DFT results

orthorhombic CS2 (Pbcn, no. 60), pressure: 6 GPa by rVV10 => electron effective mass m* 0.76 m₀
trigonal In3Al3Sb2As4 (P3m1, no. 156) by GGA-PBEsol => E_f -0.2 eV/atom